{"formula": "Sc2InGaAl2N6", "sg": "C2, monoclinic", "case": "ordering with C2 symmetry, 43% of pairs unlike", "xc": "PBEsol", "energy measured from that of the C2 ordering with an unlike-pair fraction of 71% [meV per atom]": -2.336}
{"formula": "Ge5S2Se3", "sg": "R-3m", "xc": "PBE", "calculated energy band gap [eV]": 0.00}